Simulation summary

Task: estimate the r²SCAN ΔSCF on r²SCAN+rVV10 geometries result for a surface O atom (bonded to 3 Hf; 3.3 Å below the adsorbate-free surface's top heavy atom; one of 2 alike) beside intact adsorbed Zr(NMe2)4 on fluorinated (-111) face of monoclinic-phase HfO2 carrying 18.3 fluorine atoms per square nanometer (coverage 0.76 per nm²) (remark: its lab check passed, but had no case like this; the surface is metastable, as it has a lower form; a bond of the surface opens).
Answer: O 1s core ionization energy (relative to the vacuum level of the surface with no adsorbate, calibrated using one experimental peak) 537.49 eV, ΔBE(O 1s) vs. the substrate peak -0.35 eV, initial-state contribution to the O 1s core-level shift relative to the substrate peak -0.37 eV and final-state contribution to the O 1s core-level shift relative to the substrate peak 0.02 eV